First-principles data

According to PBEsol + a Boltzmann size-effect model, alpha-ThSi2-type LaSi₂ (I4₁/amd, #141) (single-crystalline, specularity parameter p = 0, average over crystal orientations) (remark: not checked against measurements; its bulk resistivity comes from a calculation that missed its lab check) has an electrical resistivity at T = 295 K for a square cross-section interconnect line with 5 nm width of 44.0 μΩ cm, an electrical resistivity at T = 295 K for a square cross-section interconnect line with 10 nm width of 31.7 μΩ cm, an electrical resistivity at T = 295 K for a square cross-section interconnect line with 20 nm width of 25.6 μΩ cm and an electrical resistivity at T = 295 K for a square cross-section interconnect line with 50 nm width of 22.2 μΩ cm. According to ωB97M-V//r²SCAN+rVV10, the reaction OH* + BuCCH → C6H9* + H2O (BuCCH = 1-hexyne) on amorphous HfO2 with 6.7 OH per nm² (1.19 nm² cell) (remark: r2SCAN+rVV10 missed its lab check on barriers; one patch of a glass that a learned potential made) has a barrier height measured from the adsorbed state of 1.14 eV and a saddle-point energy relative to the isolated reactants of 0.10 eV. At the HSE06-D3(BJ)//r²SCAN+rVV10 level, the reaction HfBr3* + F* → Hf vacancy + HfFBr3(g) at a top Hf atom (originally bonded to already come out onto the surface, 6.3 Å from its site, and has 6 F) on fluorine-terminated m-HfO₂(-111) with a F surface density of 18.3 nm⁻² (1.31 nm² cell of a rebuilt version of the surface) (remark: not checked against measurements; the surface has many rebuilt forms, and lower ones may exist; the surface is metastable, as it has a lower form) shows an E_des of the etch product of 2.82 eV. According to r²SCAN+rVV10, diamond(100)(2×1) + 7.9 O/nm², adsorbed on the bare symmetric-dimer surface (1.01 nm² slab cell) (remark: a rebuilt layer, which a real surface needn't reach; r2SCAN+rVV10's magnetism here may be an artefact) has a broken backbonds per supercell of 4.